Within DFT (r2SCAN), Na2AgTiF8 in Cmmm is found to have a Bader volume averaged over Na sites of 8.1 Å³, a Bader volume averaged over Ag sites of 17.0 Å³, a Bader volume averaged over Ti sites of 6.5 Å³ and a Bader volume averaged over F sites of 15.9 Å³. Within DFT (r2SCAN), orthorhombic KDyMo2O8 (potassium dysprosium molybdenum oxide) in Pbcn is found to have a Bader volume averaged over K sites of 20.6 Å³, a Bader volume averaged over Dy sites of 12.9 Å³, a Bader volume averaged over Mo sites of 10.0 Å³ and a Bader volume averaged over O sites of 15.8 Å³. triclinic C17H16Cl3N3O in P-1 was studied in r2SCAN+rVV10, where its Bader volume averaged over C sites equals 10.0 Å³, its Bader volume averaged over H sites equals 6.2 Å³, its Bader volume averaged over O sites equals 14.4 Å³, its Bader volume averaged over N sites equals 12.8 Å³ and its Bader volume averaged over Cl sites equals 30.8 Å³. Within DFT (r2SCAN), rhombohedral YbIn2P2 (ytterbium indium phosphide) in R-3m is found to have a Bader volume averaged over Yb sites of 16.2 Å³, a Bader volume averaged over In sites of 24.7 Å³ and a Bader volume averaged over P sites of 27.9 Å³. Within DFT (r2SCAN), rhombohedral Cr-Ru compound Cr9Ru4 in R-3m is found to have a Bader volume averaged over Cr sites of 10.7 Å³ and a Bader volume averaged over Ru sites of 16.5 Å³. Within DFT (r2SCAN), orthorhombic Ni6AlB3 (nickel aluminum boride) in Cmc2_1 is found to have a Bader volume averaged over Ni sites of 11.0 Å³, a Bader volume averaged over Al sites of 5.6 Å³ and a Bader volume averaged over B sites of 7.9 Å³. Within DFT (r2SCAN), Hf2Pd3In in Cmmm is found to have a Bader volume averaged over Hf sites of 13.6 Å³, a Bader volume averaged over Pd sites of 20.9 Å³ and a Bader volume averaged over In sites of 19.0 Å³. Within r2SCAN+rVV10, cubic Eu3HgO (europium mercury oxide) in Pm-3m is found to have a Bader volume averaged over Eu sites of 22.1 Å³, a Bader volume averaged over Hg sites of 42.9 Å³ and a Bader volume averaged over O sites of 13.3 Å³.